Computed values

Calculations on the (100) surface of monoclinic SnNb₂Hf (No. 11) (4.2 Å thick film) with hybrid DFT (HSE06) yield a calculated band gap of 0.00 eV.
Calculations on rhombohedral RuVTe₃ (No. 148) with PET-OMat-S (machine-learned potential) (remark: doubtful: the cell and its end members may not have kept one structure) yield an energy of mixing from Ru2Te3 and V2Te3 in the R-3 structure of -6.863 meV/atom.
Calculations on a tantalum atom occupying a scandium lattice site in tetragonal Rh₉WSc₂ (No. 123) (1/8 substitution) with hybrid DFT (HSE06) yield a density of states within about 0.4 eV of the Fermi level of 0.540 states/eV per atom.
Calculations on rhombohedral Al₃CuCo (No. 160) with DFT (PBEsol) yield a volume of 13.6 Å³ per atom.
Calculations on neutral antisite yttrium on the nickel sublattice (next to 12 Ni, 1 Si and 1 Y) in monoclinic Ni₁₁YSi (No. 12) (calculated in a cell of 26 atoms) with DFT-LDA yield a density of states within about 0.4 eV of the Fermi level of 1.239 states/eV per atom, a net spin moment of the cell of 0.024 μB and a largest spin moment on one atom of 0.002 μB.
Calculations on the (101̄0) surface of hexagonal CrNbSi (No. 189) (5.7 Å thick film) with SevenNet-l3i5 (machine-learned potential) yield a surface energy of 2.47 J/m².
With r2SCAN+rVV10, we obtain for a ruthenium atom occupying a sulfur lattice site in rhombohedral GaS (No. 166) (1/14 substitution) a net spin moment of the cell of 2 μB and a largest spin moment on one atom of 1.654 μB.
Calculations on rhombohedral Rh₄P₄Se₃S (No. 146) with DFT (PBEsol) yield a formation energy of -0.72 eV per atom.
With DFT (PBEsol), we obtain for a neutral cobalt vacancy (site 3 of 3) in rhombohedral Co₉WNb₂ (No. 160) (calculated in a cell of 36 atoms) a density of states within about 0.4 eV of the Fermi level of 1.004 states/eV per atom.
With DFT (PBEsol), we obtain for Cu7Zn2 (P-62m) a lowest optical phonon at the zone centre (negative if imaginary) of 34.33 cm⁻¹.
Calculations on neutral antisite aluminum on the zirconium sublattice (site 2 of 5) in tetragonal Al₃Zr₁₂Sc (No. 123) (calculated in a cell of 32 atoms) with hybrid DFT (HSE06) yield a density of states within about 0.4 eV of the Fermi level of 0.731 states/eV per atom.
With HISS, we obtain for the (110) surface of tetragonal AgMg₃Sr₄ (No. 123) (8.6 Å thick film) a work function of 2.76 eV.
With DFT (r2SCAN), we obtain for tetragonal Al₅LiS₄Se₄ (No. 111) a formation energy of -1.18 eV per atom.
Calculations on In3Ga4PAs6 (Cm) with DFT (PBEsol) yield a formation energy of -0.25 eV per atom.
With DFT (r2SCAN), we obtain for the (010) surface of CuAlSSe (Cc) (3.8 Å film) an ionization energy of 6.04 eV.
With hybrid DFT (HSE06), we obtain for a neutral indium vacancy (site 2 of 2) in monoclinic In₃Sc₅N₈ (No. 10) (relative to the pure elements, supercell of 32 atoms) (remark: doubtful: it includes the strain energy of another functional's geometry) a formation energy of 6.49 eV.